TiTaAl$_{4}$ [Amm2, orthorhombic]
functional: PBEsol+DMFT
largest screened d-shell local moment in the paramagnetic phase: 0.100 μB
largest instantaneous d-electron local moment: 1.639 μB
QP mass enhancement: 1.066

AuMnS$_{2}$ [R$\bar{3}$m, rhombohedral], constrained to the AuCoS$_{2}$ lattice
functional: PBEsol+DMFT
largest screened d-shell local moment in the paramagnetic phase: 2.016 μB
largest instantaneous d-electron local moment: 2.474 μB

Cs$_{2}$MoOBr$_{5}$ [I4mm, tetragonal]
functional: PBEsol+DMFT
largest screened d-shell local moment in the paramagnetic phase: 0.936 μB
largest instantaneous d-electron local moment: 1.761 μB

Zr$_{4}$Hf$_{3}$TiGe$_{4}$ [I$\bar{4}$2m, tetragonal], constrained to the Zr$_{4}$TiNb$_{3}$Ge$_{4}$ lattice
functional: PBEsol+DMFT
largest screened d-shell local moment in the paramagnetic phase: 0.279 μB
largest instantaneous d-electron local moment: 1.653 μB
QP mass enhancement: 1.068